formula & symmetry & system & theory & remark & result \\
\hline
PbLaGaS4 & P21 & - & HSE06 hybrid DFT & - & theoretical band gap 3.19 eV \\
monoclinic Bi$_{2}$Ba$_{2}$O$_{2}$S$_{3}$ & C2/m, no. 12 & - & r2SCAN meta-GGA & - & density 6.06 g/cm³; energy above competing phases 4 meV/atom; cohesive energy 4.29 eV/atom \\
HgGaBSe4 & I-4 & - & r2SCAN meta-GGA & - & electronic permittivity 7.86 \\
tetragonal ZnRu & P4/nmm, no. 129 & - & linear response in r2SCAN & - & electron-phonon coupling λ in r2SCAN 0.39 \\
Li3HS & P4/mbm & - & r2SCAN+rVV10 & - & formation energy -1.05 eV per atom \\
monoclinic HfNa$_{2}$O$_{3}$ & C2/m, no. 12 & - & r2SCAN meta-GGA & - & formation energy -2.85 eV per atom \\
orthorhombic Zr$_{2}$LiN$_{3}$ & Immm, no. 71 & - & HSE06 hybrid DFT & - & theoretical band gap 1.59 eV \\
monoclinic NbKB$_{2}$O$_{6}$ & Cm, no. 8 & - & optB86b-vdW & - & formation energy -2.62 eV per atom \\
tetragonal Bi$_{2}$Pd & I4/mmm, no. 139 & compare: structure & PBE against the same structure & - & energy in PBE above the lower structure in its try's report 51 meV per atom \\
hexagonal Ni$_{6}$TaZr & P-6m2, no. 187 & - & r2SCAN meta-GGA & - & phonon-limited resistivity at 300 K 24.4 μΩ cm \\
Lu3B2N2 & R-3m & - & r2SCAN, from the optical spectrum & - & plasma energy of the free electrons 3.10 eV \\
monoclinic CuCaBO$_{3}$ & P2$_{1}$/m, no. 11 & - & r2SCAN+rVV10 with independent particles and HSE06's gap, at 589 nm & - & birefringence at 589 nm, if that lies below the direct gap 0.328; refractive index at 589 nm, if that lies below the direct gap 2.03 \\
hexagonal TlBa$_{3}$N & P6$_{3}$/mmc, no. 194 & - & DFT (PBEsol) & - & formation energy -0.51 eV per atom \\
trigonal Pt$_{3}$SbTe$_{2}$ & P-3m1, no. 164 & - & r2SCAN+rVV10, from the Fermi surface & - & mean plasma frequency 5.44 eV \\
cubic W$_{3}$Sr$_{2}$Cs$_{2}$O$_{12}$ & P2$_{1}$3, no. 198 & - & r2SCAN meta-GGA & - & density 4.60 g/cm³; energy above competing phases 51 meV/atom; cohesive energy 5.96 eV/atom \\
orthorhombic RbCl$_{3}$ & Pnma, no. 62 & - & G₀W₀@r2SCAN (with r2SCAN's spin-orbit coupling added) & - & theoretical least direct gap by G0W0 with spin-orbit coupling 5.63 eV; theoretical excess of the least direct gap over the band gap by G0W0 with spin-orbit coupling 0.08 eV \\
trigonal SnRbIO$_{6}$ & P312, no. 149 & - & the Bethe-Salpeter equation for an X-ray absorption spectrum (on r2SCAN's bands) & - & cross-section at the first peak of the O K edge by the Bethe-Salpeter equation 2.134 Mb \\
tetragonal PdAgCs$_{2}$Cl$_{5}$ & P4/mmm, no. 123 & - & r2SCAN meta-GGA & - & density 4.04 g/cm³; energy above competing phases -13 meV/atom; cohesive energy 3.09 eV/atom \\
tetragonal Zn$_{4}$HgCl$_{6}$ & P-4m2, no. 115 & wavelength: 633, thickness: 10 & r2SCAN meta-GGA & - & least plasma energy over polarisations 0.01 eV; ratio of the second-greatest to the greatest of the three principal plasma energies 1; width of the clear window above the lowest plasmon 3.08 eV; reflectance at 633 nm 52 %; plasmonic quality −ε1/ε2 at 633 nm 1.68; lightness L* 75 \\
orthorhombic SnCa$_{3}$NaSb & Pmn2$_{1}$, no. 31 & gap: G0W0, wavelength: 700, thickness: 500 & r2SCAN with independent particles and G0W0's gap, where absorption reaches 1 per μm & by direct transitions alone, 0.05 eV above the indirect gap & photon energy at which absorption reaches 1 per μm 1.44 eV \\
tetragonal Zr$_{2}$ScON$_{2}$ & I4/mmm, no. 139 & - & DFT (PBE) & - & formation energy -2.13 eV per atom \\
orthorhombic CoThC$_{2}$ & Amm2, no. 38 & - & r2SCAN meta-GGA & - & phonon-limited resistivity at 300 K along the best direction in r2SCAN 65.99 μΩ cm; ratio of the highest to the lowest resistivity by direction in r2SCAN 1.4; phonon-limited resistivity at 77 K by Ziman's formula in r2SCAN 8.38 μΩ cm; rise of the phonon-limited resistivity with temperature at 300 K in r2SCAN 0.42 % per K; Drude lifetime of the electrons at 300 K in r2SCAN 7.0 fs; plasma energy in r2SCAN 3.03 eV \\
orthorhombic LiNaI$_{2}$ & Pmc2$_{1}$, no. 26 & - & r2SCAN+rVV10 & - & static dielectric constant 4.4 \\
LiAg3 & P63/mmc & - & r2SCAN meta-GGA & - & magnetic moment 0.00 μB per atom \\